According to SOGGA, the (110) surface of LiMgPdSn-type TiFeCoSn (6.3 Å thin film) has an electronic density of states near the Fermi level (within about 0.2 eV) of 1.099 states/eV per atom, a spin polarisation in the vicinity of the Fermi level of -36.17 % and a largest atomic spin magnetic moment of 2.297 Bohr magnetons.